According to HSE06+D3(BJ), Hf4TiSe10 (P-3m1) has a calculated largest E_g near the Fermi energy of 0.755 eV and a calculated E_gap (HOMO-LUMO) of 0.755 eV.
At the r²SCAN level, Be3Hg2Se3Te2 (Cm, monoclinic) shows a lattice parameter a of 13.43 angstrom, a lattice parameter b of 4.007 angstrom, a lattice parameter c of 10.02 angstrom, a density of 6.445 g/cm^3, a mean NN distance of 2.374 angstrom and a lattice parameter β (conventional cell) of 118.4 °.
According to GGA-PBEsol, a (001)-oriented surface of Sn2Pb5Se7 (C2/m, monoclinic) (9.5 Å thick film) has a mean NN distance of 2.817 angstrom, a geometric slab thickness excluding atomic radii of 7.936 angstrom and a closest atom–atom distance of 2.746 angstrom.
At the r2SCAN+SOC level, a Ta-for-Sc substitution (Ta_{Sc}) in rock-salt scandium monoselenide (on 1 of 16 sublattice sites) (remark: doubtful: it includes the strain energy of another functional's geometry) shows a substitution energy E_sub of 3.62 eV.
At the HSE level, NaMgSb (P4/nmm) shows a calculated largest E_g near the Fermi energy of 1.592 eV and a calculated E_gap (HOMO-LUMO) of 1.592 eV.
At the HSE03 level, Sr substituting for La in rhombohedral LaGaO3 (R-3c) (1 in 8) (remark: doubtful) shows a total magnetization of the cell of 1 μ_B.
According to rVV10, a neutral O vacancy (site 3 of 4) in HBiSe2O6 (Cmc21) (60-atom cell, from the pure elements) has an E_f of 2.29 eV.
At the r2SCAN+SOC level, a Bi-for-Ta substitution (Bi_{Ta}) in cubic tantalum(IV) carbide (on 1 of 27 sublattice sites) shows a substitution energy E_sub of 7.94 eV.
At the GGA-PBEsol level, Cu4Y3Si4 (C2/m, monoclinic) shows a lattice parameter a of 7.658 angstrom, a lattice parameter b of 13.54 angstrom and a lattice parameter c of 4.095 angstrom.
According to r2SCAN+rVV10, a (110)-oriented surface of RbCs2AsF6 (Fm-3m, cubic) (10.0 Å thick film) has an IP of 5.16 eV.
According to GGA-PBEsol, a (101)-oriented surface of Zn3Ni2Rh (P4/mmm, tetragonal) (11.0 Å thick film) has an electron work function of 4.49 eV.
According to r²SCAN, a (001) thin film of MgCaS2 (slab thickness of about 8 Å, indexed in the ordered cell, Mg atoms nearest the surface replaced with Mn) has an electron affinity (EA) of 2.61 eV.
At the PET-OMat-S (machine-learned potential) level, a (11-20)-oriented surface of SnPbTe2 (R-3m, rhombohedral) (11.2 Å thick film) shows a surface energy γ of 0.33 J/m².
According to MEAM (force field), a (11-20)-oriented surface of FeMn (R-3m, rhombohedral) (6.1 Å thick film) has a surface energy γ of 1.90 J/m².
According to GGA-PBEsol, Ir2TaYSb2 (Pmn21, orthorhombic) has a B_0 of 148 GPa.
At the HSE12s level, a free-standing 2D crystal of Hf3S2Se2Te2 (C2, monoclinic) (thickness 1 layer) shows a calculated band gap of 1.00 eV.
At the BEEF-vdW level, a (11-20)-oriented surface of AuBa2N (R3m, rhombohedral) (7.9 Å thick film) shows an IP of 2.87 eV.
At the r2SCAN+SOC level, Cu3Sn (Pm-3m) shows a calculated band gap of 0.00 eV. As measured, Cu3Sn (phase not stated) has a band gap of 0 eV (a metal, no gap).
At the GGA-PBEsol level, a (100) thin film of MnCr5 (around 13 Å thick, {100} surface in the parent cubic setting) (remark: doubtful) shows an electronic density of states near the Fermi level (within about 0.2 eV) of 0.945 states/eV per atom, a spin polarisation in the vicinity of the Fermi level of 13.61 % and a largest local magnetic moment (spin contribution) of 2.290 μ_B.
At the SG4 level, a (001)-oriented surface of CdTlBr3 (Pnma, orthorhombic) (15.2 Å thick film) shows an IP of 6.15 eV.
According to r²SCAN, Au substituting for Pd (next to 2 In and 10 Pd) in Pd5In (R32) (1 in 20) has a lattice parameter a of 4.846 angstrom, a lattice parameter c of 13.93 angstrom, an average distance from the dopant site to its 12 nearest neighbors of 2.829 angstrom and a relative change in volume per atom of 0.725 %.
According to r²SCAN, B substituting for C in Ti3AuC (Pm-3m) (1 in 8) has an electronic density of states near the Fermi level (within about 0.4 eV) of 0.555 states/eV per atom.
At the LDA level, As substituting for Si (6-fold site) in Zr10Si7 (P-31m) (1 in 21) (remark: doubtful: it includes the strain energy of another functional's geometry) shows a substitution energy E_sub of -1.32 eV.
According to r2SCAN+D3(BJ), α-arsenic has a calculated E_gap (HOMO-LUMO) of 0.000 eV.
According to r²SCAN, a neutral Te-on-Co antisite in CoGeTe (Pbca) (24-atom cell) has an average outward movement of the atoms coordinating the defect site of 0.314 angstrom and a maximum atomic displacement in the host lattice of 0.513 angstrom.
According to rev-vdW-DF2, GeHfBr6 (C2/m, monoclinic) has a volume per atom of 30.9 Å³/atom.
According to r²SCAN, a neutral Ta-on-Ti antisite in TiTaSi (P31m) (27-atom cell, from the pure elements) has an E_f of 0.77 eV.
According to HSE, α-zinc orthosilicate (remark: doubtful: it includes the strain energy of another functional's geometry) has a formation enthalpy of -2.18 eV per atom. Experimentally, it has a formation enthalpy of -1636.7 kJ/mol (298 K).
At the LDA level, an In-for-Al substitution (In_{Al}) in Cu2Sb-type manganese aluminum germanide (P4/nmm, tetragonal) (on 1 of 8 sublattice sites) (remark: doubtful: it includes the strain energy of another functional's geometry) shows a substitution energy E_sub of 1.05 eV.
According to MACE-MPA-0+D3(BJ) (machine-learned potential), a sheet of 6H-PbI2 (P3m1) (3 layers) has a cleavage energy of 0.19 J/m².
At the optB88-vdW level, neutral Ir on the Pt site (Ir_{Pt}) (next to 8 Al and 4 Ir) in Al3Pt2Ir (I4/mmm, tetragonal) (24-atom host supercell) shows an electronic density of states near the Fermi level (within about 0.4 eV) of 0.223 states/eV per atom.
At the r²SCAN level, HfCo5 (F-43m) shows an electronic density of states near the Fermi level (within about 0.4 eV) of 1.020 states/eV per atom, a spin polarisation in the vicinity of the Fermi level of -61.00 % and a largest local magnetic moment (spin contribution) of 1.871 μ_B.